Simulation summary

Crystal; Case; Method; Si–O(leaving group) distance [Å]; abs(ν_imag) [cm-1]; Length of the forming Si–O bond [Å]; Angle between the incoming and leaving groups at the reaction center [deg]
the third transition state in the aqueous cleavage of the Si-O bond of SiF3-OHf(OH)3 (a cluster model of a silicate of Hf) by HF with H3O⁺; "3 further explicit waters, etchant at 1 mol/L, its parts already together, associative path; at this point: Si-O forms"; B3LYP-D4/C-PCM; 1.725; 83; 2.909; 72